Computed values

| compound | system | theory | remark | result |
|---|---|---|---|---|
| bilayer of HfSSe (Se-Hf-S from the bottom) on HfSSe (S-Hf-Se from the bottom) midway between AbC AcB and AbC BaC stacking | stacking listed bottom to top, anions in uppercase | DFT-LDA | not checked against measurements | energy relative to AbC AcB stacking 13.54 meV per unit cell; interlayer spacing between the facing atomic planes 3.068 Å |
| a single Mo adatom at a close-packed step of Pd(100) | - | GGA-PBEsol | the same calculation in r2SCAN+rVV10 missed its lab check on metal adatoms; the adatom is metastable, as it's lower once it enters or rearranges the surface | adsorption energy at the step's foot, from the free atom (negative if bound) -6.207 eV |
| interstitial hydrogen in amorphous indium gallium zinc oxide (In:Ga:Zn = 1:1:4) | per-site values, averaged | HSE06 + transition-state theory with r2SCAN prefactors | a learned potential made the glass; not checked against measurements | log10 of the lowest-barrier hop's rate per second (charge +1, the proton moves to another O, at 100 °C) 5.4; log10 of the lowest-barrier hop's rate per second (charge +1, the proton moves to another O, at 250 °C) 7.5 |
| an In vacancy with added 2 H near the interface of amorphous Al2O3 on bixbyite In2O3(001) | 3.7 Å into the bixbyite In2O3 from interface 1 | r²SCAN | one site in one model; the same calculation in HSE06 missed its lab check | transition level above valence band of bixbyite In2O3 (+2/-1) 0.18 eV |